Simulation summary

Q: What does DFT (r2SCAN) give for PdAu6In2 (C2/m, No. 12)?
A: The computed band gap with SOC is 0.00 eV.

Q: What does DFT (r2SCAN) give for La8CoSn2 (C2/m, No. 12)?
A: The computed band gap with SOC is 0.00 eV.

Task: estimate the DFT (r2SCAN) result for La6Au2N (P21/c, No. 14).
Answer: computed band gap with SOC 0.00 eV

Task: estimate the DFT (r2SCAN) result for Ta5W11 (Pm, No. 6).
Answer: computed band gap with SOC 0.00 eV

Q: What does DFT (r2SCAN) give for MnPt9Ga2 (P4/mmm, No. 123)?
A: The computed band gap with SOC is 0.00 eV.

Q: What does DFT (r2SCAN) give for Eu2Pt3Sn5 (Cmc21, No. 36)?
A: The computed band gap with SOC is 0.00 eV.

Q: What does DFT (r2SCAN) give for Th2Au3Zn (Imm2, No. 44)?
A: The computed band gap with SOC is 0.00 eV.

Task: estimate the DFT (r2SCAN) result for SrMgSn (P63mc, No. 186).
Answer: computed band gap with SOC 0.00 eV

Task: estimate the hybrid DFT (HSE06) result for MgIn4SnS8 (R3m, No. 160).
Answer: computed band gap with SOC 0.00 eV

Q: What does hybrid DFT (HSE06) give for ordered Na0.75Li0.25TlBr2 (R-3m, No. 166)?
A: The computed band gap with SOC is 3.00 eV.

Task: estimate the hybrid DFT (HSE06) result for Ta2CSe2 (P-3m1, No. 164).
Answer: computed band gap with SOC 0.00 eV

Task: estimate the DFT (r2SCAN) result for Ti2Ta2NbC5 (R3m, No. 160).
Answer: computed band gap with SOC 0.00 eV

Q: What does hybrid DFT (HSE06) give for Ti2Ta4C3S3 (C2/c)?
A: The computed band gap with SOC is 0.00 eV.

Q: What does DFT (r2SCAN) give for Zr3AuAl3Ge2 (P-62m, No. 189)?
A: The computed band gap with SOC is 0.00 eV.

Q: What does r²SCAN+rVV10 give for Ba2In2Bi2P (C2/m)?
A: The computed band gap with SOC is 0.00 eV.

Task: estimate the DFT (r2SCAN) result for ordered Hf0.5Zr0.5V2 (F222, No. 22).
Answer: computed band gap with SOC 0.00 eV

Q: What does hybrid DFT (HSE06) give for HfTe (Pnma, No. 62)?
A: The computed band gap with SOC is 0.00 eV.

Task: estimate the r²SCAN+rVV10 result for Y6AuTe2 (Pnma, No. 62).
Answer: computed band gap with SOC 0.00 eV

Task: estimate the DFT (r2SCAN) result for NaIrIn3 (Cmmm).
Answer: computed band gap with SOC 0.00 eV

Task: estimate the DFT (r2SCAN) result for NpOsPN (P4/nmm, No. 129).
Answer: computed band gap with SOC 0.00 eV

Task: estimate the DFT (r2SCAN) result for Cr2Ni9Ir (P-1, No. 2).
Answer: computed band gap with SOC 0.00 eV

Task: estimate the r²SCAN+rVV10 result for FrPdPo (C2/m, No. 12).
Answer: computed band gap with SOC 0.00 eV

Task: estimate the DFT (r2SCAN) result for Ti6IrZn (Amm2).
Answer: computed band gap with SOC 0.00 eV

Q: What does DFT (r2SCAN) give for YPt7P2 (I4/mmm, No. 139)?
A: The computed band gap with SOC is 0.00 eV.